We ran r2SCAN on TiNbRu2 [P4/mmm, tetragonal] and found that its a is 3.075 Å and its unit-cell parameter c is 12.75 Å.
We ran r2SCAN on Mg2Cu3Zn [P63/mmc] and found that its a is 4.999 Å and its unit-cell parameter c is 7.967 Å.
We ran r2SCAN on SnGa4O7 [Pmn21, orthorhombic] and found that its a is 12.95 Å, its b lattice parameter is 5.328 Å and its unit-cell parameter c is 5.064 Å.
When α-cristobalite germanium dioxide is calculated with r2SCAN, the a is 4.982 Å and the unit-cell parameter c is 7.101 Å. Experiment gives GeO2 (P41212) a = 4.99, c = 7.06 Å (α-cristobalite type).